Calculated properties

formula	symmetry	case	method	total spin moment m_s of the cell [μ_B]	maximum atom-resolved spin moment [μ_B]
K2AlH5	P4/mmm	neutral Cu interstitial, 32-atom cell	r2SCAN	1	0.030
wollastonite-type CaGeO₃	-	Au incorporated on the Ge sublattice (Au_Ge) (site 2 of 3), on 1 of 6 sublattice sites	r2SCAN	1	0.493